DFT results

With DFT-PBEsol, we obtain for Ba-substituted Pbca ZrO₂ (antipolar orthorhombic), Ba/(all cations) = 3.12%, compensating O vacancy site fraction = 1.56% (-2% biaxial strain relative to the polar phase's (001) plane, lowest-energy orientation for this phase, one Zr₃₁BaO₆₃ SQS cell) (remark: not checked against measurements) a pseudocubic short-axis length of 4.951 Å, an intermediate pseudocubic lattice constant of 5.170 Å and a longest cell edge in the pseudocubic setting of 5.278 Å.
Calculations on monoclinic (P21/c) ZrO2 with Sr on 6.25% of the cation sites and compensating vacancies on 3.12% of the O sites, with the dopants filling adjacent cation planes in turn, normal to the polar phase's b axis (stress-free, Zr30Sr2O62 cell) with DFT-HSE06 (remark: not checked against measurements) yield a pseudocubic short-axis length of 5.161 Å, an intermediate pseudocubic lattice constant of 5.230 Å and a longest cell edge in the pseudocubic setting of 5.338 Å.